Calculated properties

hybrid DFT (HSE06) run on zinc blende BN, Si_i defect (remark: the guest may have taken a host atom's site) finished: closest silicon–nitrogen distance, charge state +2 = 1.68 Å, closest silicon–nitrogen distance, charge state 0 = 1.72 Å
transition-state theory on r2SCAN+rVV10 run on clean TiN(100), reaction [C4H9O3P]H* + MoCl5 → [C4H9O3P]MoCl4* + HCl at a full inhibitor layer of butylphosphonic acid (bound by BuPO3H2 → PC4H10O3* + ½ H2; 5.6 per nm²), less one molecule per cell,, cell footprint 1.78 nm², gas pressure set to 10 Pa (remark: not checked against measurements; an unconfirmed saddle; each molecule is taken to wait as the bound ion; the adsorbed precursor is ionized, so this holds only at about one per cell; with estimated vibrations) finished: Arrhenius activation energy for reaction from the adsorbed state (400 °C) = 0.99 eV, log10 of the pre-exponential factor for the reaction from the adsorbed state in s⁻¹ at 400 °C = 10.8, common logarithm of the forward reaction rate coefficient (per second, from the adsorbed state) at 400 °C = 3.3
scalar-relativistic ωB97M-V run on isolated neutral H–Pb atom pair, lowest-energy electronic solution found, vs. two non-interacting atoms (remark: not checked against measurements) finished: potential energy of interaction with the atoms 0.3 Å apart = 557.7 eV, potential energy of interaction with the atoms 0.35 Å apart = 387.1 eV, potential energy of interaction with the atoms 0.4 Å apart = 275.3 eV
r2SCAN+rVV10 run on Mg-Hf co-doped wurtzite GaN with 8.33% Mg and 8.33% Hf on the cation sites, zero pressure, single Ga40Mg4Hf4N48 SQS realization, uniform (no nucleation or domain walls) switching through the layered hexagonal structure (remark: not checked against measurements) finished: energy barrier for polarization reversal = 340.4 meV per formula unit, energy offset of the reversed-polarization state from the starting state, without dopant migration = 3.3 meV per formula unit, Ps along c (ΔP/2) = 126.6 μC cm⁻²
DFT (r2SCAN) run on TiN(001)/m-ZrO2(010)/TiN(001) stack, Ti atom (bonded to 5 N at 2.01 to 2.13 Å; in the electrode's outer plane) in a stack (remark: one small model of the interface; the stack has a lower, rebuilt form; the stack's own moments are left out) finished: ground-state QTAIM charge of Ti = 1.77 e
PBEsol + Kubo-Greenwood run on cubic Ta (Im-3m, cubic), random distribution of interstitial hydrogen, N_defects/N_sites = 3.0/100, static ions, directional average (remark: not checked against measurements) finished: residual electrical resistivity = 2.3 uOhm cm, ρ_res/c (c = defect concentration) = 0.77 μΩ cm per % of sites
r2SCAN+rVV10 run on BCl3 adsorbed on bare Ru(0001), coverage 0.99 per nm², intact (remark: at best metastable, as a reacted form is lower in r2SCAN+rVV10) finished: shortest bond from adsorbate Cl to surface Ru = 2.44 Å, shortest bond from adsorbate B to surface Ru = 2.34 Å, largest change in boron-chlorine bond length on adsorption = 0.172 Å
rev-vdW-DF2//r2SCAN+rVV10 run on CaF2(111), reaction Ca(CH3COO)* + F* → Ca vacancy + CaF(CH3COO)(g) at a top Ca atom (originally bonded to 7 F), 1.52 nm² cell (remark: not checked against measurements) finished: desorption energy (E_des) of the etch product = 5.39 eV
CCSD(T)//ωB97X-D3(BJ) run on gas-phase DEA channel BH2(NCO) + e⁻ → BH2⁻ + NCO (remark: not checked against measurements; a ground state's spin is unsure) finished: thermochemical onset at 0 K = 5.61 eV
ωB97X-D3(BJ) run on gaseous Mg(CF3)2⁻, doublet, anion of: bis(trifluoromethyl)magnesium finished: distance from central Mg to ligand C = 2.223 Å, angle between two Mg–C bonds = 112 degrees
r2SCAN+rVV10 run on molybdenum (100) surface, bare before adsorption, with 7.6 × 10¹⁴ Cl atoms/cm² adsorbed, 0.79 nm² slab cell (remark: from a provisional projection; r2SCAN+rVV10's magnetism here may be an artefact) finished: mean ICOHP per Cl-Mo bond, added Cl with 2 Mo neighbors = -2.60 eV, ICOBI bond index of the Cl–Mo bonds, averaged over added Cl with Mo coordination number 2 = 0.39
r2SCAN+rVV10 run on monoclinic (P21/c) HfO2 with Ce on 12.5% of the cation sites, clamped to the polar phase's (111) plane at 0% biaxial strain, in its own lowest orientation, one quasi-random Hf28Ce4O64 cell (remark: the monoclinic phase is strongly distorted) finished: effective coordination number around Ce = 6.4, average bond length of Ce = 2.264 Å, effective coordination number around Hf = 6.2, average bond length of Hf = 2.118 Å, effective coordination number around O = 3.1, average bond length of O = 2.133 Å